| Compound | Space group | System | Method | Result |
|---|---|---|---|---|
| Ca2TiO4 | Pmc21 | - | r²SCAN, of the electrons alone, at long wavelengths | refractive index n 2.148; birefringence 0.068 |
| CuAl2-type Zr2Ni | - | - | r2SCAN | solar absorption efficiency of a flat surface 34 %; localised surface plasmon Q factor (−ε_1/ε_2) for 633 nm light 0.48; R(633 nm) 65 %; visible light transmittance of a film 10 nm thick 22 %; reflectivity difference ΔR between polarisations at λ = 633 nm 8 points; mean interband contribution to Im ε between 800 and 2500 nm 65.1 |
| NbPtAu | Imm2 | - | PBEsol | average volume per atom 16.1 Å^3/atom |
| Rb3TlF6 | Fm-3m | - | r2SCAN | E_form -2.60 eV atom⁻¹ |
| Sc2GeO | R-3m | - | r2SCAN | E_form -1.85 eV atom⁻¹ |
| LaSb3 | Pm-3m | - | anisotropic Eliashberg theory in PBEsol | T_c (aniso. Eliashberg) 4.9 K |
| TiReTc2 | P4/mmm | - | PBE | crystal density 12.06 g/cc; signed distance to the hull of all other phases (positive above) 19 meV/atom; cohesive energy (E_coh) 6.98 eV atom⁻¹; D(E_F) 0.64 per eV per atom |
| La4PoO4Se | P4/mmm | temperature: 300 | PBEsol | maximum directional κ_lat at T = 300 K from the phonon BTE with PBEsol force constants 6.32 W/m·K; smallest principal value of the PBEsol lattice thermal conductivity tensor at 300 K 1.74 W/m·K; PBEsol lattice thermal conductivity anisotropy κ_max/κ_min at 300 K 3.6; average κ_L at 300 K without isotope scattering (PBEsol, phonon BTE) 4.81 W/m·K; average fractional linewidth Γ/ω at T = 300 K from the phonon BTE with PBEsol force constants 2.3 %; thermal-conductivity-weighted median phonon mean free path Λ_50 at 300 K (Boltzmann transport, PBEsol) 9.4 nm |